An O atom (bonded to 4 In; 2.54 Å from the defect) at an O vacancy (charge +2; the missing O was bonded to 3 In and 1 Zn; nearest metals In at 2.2 Å, Zn at 2.2 Å, In at 2.5 Å, In at 2.5 Å and Zn at 3.2 Å) in indium zinc oxide (amorphous, 1 In per 2 Zn) was studied in r²SCAN (remark: not checked against measurements; a learned potential made the glass; includes a lasting rearrangement of the glass; without the cell's charged background, about 0.2 eV higher per unit of positive charge; with the core hole its sign may differ), where its initial-state O 1s binding-energy shift (relative to its element's mean in the defect-free film) equals 0.36 eV and its initial-state O 1s binding-energy shift (relative to the same atom without the defect) equals 0.41 eV.
Within r²SCAN, a Ga atom (neighbours O at 1.81, 1.88, 1.90 and 2.16 Å; nearest metal Zn at 2.98 Å; 2.13 Å from the defect) at an O vacancy with one H 3.5 Å away (charge 0; as H on metal; the missing O was bonded to 1 In, 1 Ga and 2 Zn; the metals nearest to the vacant site are Zn at 1.6 Å, Ga at 2.1 Å, Zn at 2.2 Å, Zn at 2.2 Å and Zn at 3.6 Å) in InGaZnO4 (amorphous) (remark: a learned potential made the glass; this form is never the stable one in HSE06) is found to have a net s spin on the atom (in its PAW sphere) of 0.012 electrons, a net p spin on the atom (in its PAW sphere) of 0.042 electrons and a net d spin on the atom (in its PAW sphere) of 0.014 electrons.